First-principles data

Calculations on CoCr8 (I4/mmm) with MACE-MPA-0 (machine-learned potential) yield a V/N of 11.7 Å³ per atom. Calculations on RbCdCO3H (P-6m2) with vdW-DF-cx yield a V/N of 14.2 Å³ per atom. With rev-vdW-DF2, we obtain for CFN (Imm2) a V/N of 16.1 Å³ per atom. With HSE06+D3, we obtain for ZrSe2O6 (P-3m1) (-3% biaxial strain in the (0001) plane) (remark: doubtful: it relaxed to a cell whose proportions differ from the given one's by over 8%) a V/N of 16.9 Å³ per atom.